Simulation summary

Ga4CuPt3Ca2 in P-4m2, Ca-site La, substituted fraction x = 1/8 | DFT-HSE06 | density of states within about 0.4 eV of the Fermi level: 0.391 states/eV per atom
(100) HgCd2S2Te surface in I-4m2, thickness t = 10.8 Å | DFT-HSE06 | electron affinity: 4.27 eV
IrZrAs in P31m | DFT-PBEsol | density of states within about 0.4 eV of the Fermi level: 0.605 states/eV per atom
RhNiAl2 in Fm-3m, (110) surface, 16.6 Å film | DFT-r2SCAN | mean distance to the nearest neighbour: 2.501 Å | distance between the film's outermost nuclei: 14.70 Å | shortest distance between two atoms: 2.416 Å